crystal; space group; functional; result
tetragonal Ga3RhTi4; No. 123; r²SCAN; "field gradient Vzz (Rh) -8.30 ×10²¹ V/m²; field gradient's asymmetry (Rh) 0.00"
Pd14AgGe; Amm2; r²SCAN; "field gradient Vzz (Ag) 5.29 ×10²¹ V/m²; field gradient's asymmetry (Ag) 0.05; field gradient Vzz (Ge) 2.70 ×10²¹ V/m²; field gradient's asymmetry (Ge) 1; quadrupole coupling size (Ge) 12.8 MHz; highest NQR line (Ge) 1.95 MHz"